Simulation summary

## gas-phase dissociative ionization e⁻ + GeMe(OMe)2 → Ge(OMe)2⁺ (rearranged) + CH3 + 2 e⁻
B2GP-PLYP-D3(BJ)//ωB97X-D3(BJ) results
remark: not checked against measurements
thermochemical threshold energy at 0 K: 9.83 eV

## gas-phase dissociative ionization e⁻ + SiPhF3 → SiPhF2⁺ + F + 2 e⁻
r²SCAN-D4//ωB97X-D3(BJ) results
remark: not checked against measurements
thermochemical threshold energy at 0 K: 13.98 eV

## gas-phase ion-pair formation e⁻ + GeMe3(NH2) → GeMe3⁺ + NH2⁻ + e⁻
CCSD(T)//ωB97X-D3(BJ) results
remark: not checked against measurements
thermochemical threshold energy at 0 K: 9.45 eV

## gas-phase ion-pair formation e⁻ + Ti(iPr)Cl3 → TiCl3⁻ + iPr⁺ + e⁻
ωB97M-V//ωB97X-D3(BJ) results
remark: not checked against measurements; far from the other functionals
thermochemical threshold energy at 0 K: 6.94 eV

## gas-phase dissociative ionization e⁻ + ZrCp(OH) → Zr(OH) + Cp⁺ + 2 e⁻
B2GP-PLYP-D3(BJ)//ωB97X-D3(BJ) results
remark: not checked against measurements; spin-contaminated
thermochemical threshold energy at 0 K: 12.93 eV

## gas-phase DEA reaction ReO3(NH2) + e⁻ → ReO2(NH2) + O⁻
r²SCAN-D4//ωB97X-D3(BJ) results
remark: not checked against measurements
thermochemical threshold energy at 0 K: 4.78 eV

## polar dissociation of an isolated ZrF2(OH)2 molecule to ZrF(OH)2⁺ and F⁻ by electron impact
r²SCAN-D4//ωB97X-D3(BJ) results
remark: not checked against measurements
thermochemical threshold energy at 0 K: 10.18 eV

## the gas-phase dissociative ionization e⁻ + ZrCp(OH)2 → Zr(OH)2 + Cp⁺ + 2 e⁻
r²SCAN-D4//ωB97X-D3(BJ) results
remark: not checked against measurements; a ground state's spin is unsure
thermochemical threshold energy at 0 K: 12.62 eV

## gas-phase dissociative electron attachment e⁻ + Ni(CO)3(NMe3) → Ni(CO)2(NMe3)⁻ + CO
B2GP-PLYP-D3(BJ)//ωB97X-D3(BJ) results
remark: not checked against measurements; the double hybrid and the other functionals disagree; spin-contaminated
thermochemical threshold energy at 0 K: 3.63 eV

## gas-phase electron-impact dissociative ionization HfCl4(PH3) + e⁻ → PH3⁺ + HfCl4 + 2e⁻
PBE0-D3(BJ)//ωB97X-D3(BJ) results
remark: not checked against measurements
thermochemical threshold energy at 0 K: 10.17 eV

## ionizing collision of an electron with a free NH2OH molecule producing HONH + H⁺ + 2e, parent molecule: hydroxylamine
CCSD(T)//ωB97X-D3(BJ) results
thermochemical threshold energy at 0 K: 17.18 eV

## ionizing collision of an electron with a free MoOF4 molecule producing MoF4 + O⁺ + 2e
PBE0-D3(BJ)//ωB97X-D3(BJ) results
remark: not checked against measurements
thermochemical threshold energy at 0 K: 19.46 eV

## gas-phase dissociative ionization e⁻ + AlMe → Al + CH3⁺ + 2 e⁻
B2GP-PLYP-D3(BJ)//ωB97X-D3(BJ) results
remark: not checked against measurements
thermochemical threshold energy at 0 K: 12.74 eV

## gas-phase dissociative ionization e⁻ + AlMe(NCO) → AlMe⁺ + NCO + 2 e⁻
PBE0-D3(BJ)//ωB97X-D3(BJ) results
remark: not checked against measurements
thermochemical threshold energy at 0 K: 11.52 eV

## gas-phase DEA reaction CHF2CH2 + e⁻ → C2H3F + F⁻, parent molecule: 2,2-difluoroethyl radical
PBE0-D3(BJ)//ωB97X-D3(BJ) results
remark: not checked against measurements
thermochemical threshold energy at 0 K: -0.85 eV

## gas-phase dissociative electron attachment e⁻ + Si(NMe2)3(NEtMe) → Si(NMe2)3⁻ + NEtMe
r²SCAN-D4//ωB97X-D3(BJ) results
remark: not checked against measurements
thermochemical threshold energy at 0 K: 2.93 eV

## capture of a free electron by vapor-phase Rh(CO)3(NO) with dissociation to Rh(CO)3⁻ + NO
PBE0-D3(BJ)//ωB97X-D3(BJ) results
remark: not checked against measurements
thermochemical threshold energy at 0 K: -0.87 eV

## gas-phase ion-pair formation e⁻ + C2H3F → CHF=CH⁺ (rearranged) + H⁻ + e⁻, parent molecule: fluoroethylene
PBE0-D3(BJ)//ωB97X-D3(BJ) results
remark: not checked against measurements
thermochemical threshold energy at 0 K: 12.86 eV

## electron-impact ion-pair formation from gas-phase GaCl2(NH2) yielding GaCl2⁺ and NH2⁻
B2GP-PLYP-D3(BJ)//ωB97X-D3(BJ) results
remark: not checked against measurements
thermochemical threshold energy at 0 K: 11.15 eV

## gas-phase ion-pair formation e⁻ + Si(nPr)F3 → Si(nPr)F2⁺ + F⁻ + e⁻
CCSD(T)//ωB97X-D3(BJ) results
remark: not checked against measurements
thermochemical threshold energy at 0 K: 10.94 eV

## ionizing collision of an electron with a free SiHCl2Br molecule producing SiHClBr + Cl⁺ + 2e
r²SCAN-D4//ωB97X-D3(BJ) results
remark: not checked against measurements
thermochemical threshold energy at 0 K: 17.57 eV

## gas-phase ion-pair formation e⁻ + AlMe(Me-amd) → Al(Me-amd)⁺ + CH3⁻ + e⁻, Me-amd: N,N'-dimethylacetamidinato
r²SCAN-D4//ωB97X-D3(BJ) results
remark: not checked against measurements
thermochemical threshold energy at 0 K: 8.62 eV

## gas-phase dissociative ionization e⁻ + SiH2(nPr) → SiH2⁺ + nPr + 2 e⁻
r²SCAN-D4//ωB97X-D3(BJ) results
remark: not checked against measurements
thermochemical threshold energy at 0 K: 11.62 eV

## gas-phase ion-pair formation e⁻ + MoMe(CO)3 → Mo(CO)3⁺ + CH3⁻ + e⁻
CCSD(T)//ωB97X-D3(BJ) results
remark: not checked against measurements
thermochemical threshold energy at 0 K: 9.63 eV

## the gas-phase dissociative ionization e⁻ + AsH2(iPr) → AsH2 + iPr⁺ + 2 e⁻
ωB97M-V//ωB97X-D3(BJ) results
remark: not checked against measurements
thermochemical threshold energy at 0 K: 9.67 eV

## the gas-phase dissociative electron attachment e⁻ + Hf(OMe)4(OH2) → Hf(OMe)3(OH2) + OCH3⁻
ωB97M-V//ωB97X-D3(BJ) results
remark: not checked against measurements
thermochemical threshold energy at 0 K: 3.68 eV

## gas-phase ion-pair formation e⁻ + SnMeI2 → SnMeI⁺ + I⁻ + e⁻
r²SCAN-D4//ωB97X-D3(BJ) results
remark: not checked against measurements
thermochemical threshold energy at 0 K: 6.70 eV

## gas-phase dissociative electron attachment e⁻ + IrMe(CO)4 → IrMe(CO)3⁻ + CO
PBE0-D3(BJ)//ωB97X-D3(BJ) results
remark: not checked against measurements
thermochemical threshold energy at 0 K: -0.32 eV

## the gas-phase ion-pair formation e⁻ + BHF2 → BHF⁺ + F⁻ + e⁻
PBE0-D3(BJ)//ωB97X-D3(BJ) results
remark: not checked against measurements
thermochemical threshold energy at 0 K: 12.11 eV

## gas-phase ion-pair formation e⁻ + InMe2(NH2) → InMe2⁺ + NH2⁻ + e⁻
B2GP-PLYP-D3(BJ)//ωB97X-D3(BJ) results
remark: not checked against measurements
thermochemical threshold energy at 0 K: 8.39 eV

## the gas-phase dissociative electron attachment e⁻ + COCl2 → ClCO⁻ (as loosely held pieces) + Cl
PBE0-D3(BJ)//ωB97X-D3(BJ) results
remark: not checked against measurements
thermochemical threshold energy at 0 K: 0.28 eV

## electron-impact ion-pair formation from gas-phase Sb(SH)3 yielding Sb(SH)2⁺ and SH⁻
B2GP-PLYP-D3(BJ)//ωB97X-D3(BJ) results
remark: not checked against measurements
thermochemical threshold energy at 0 K: 7.58 eV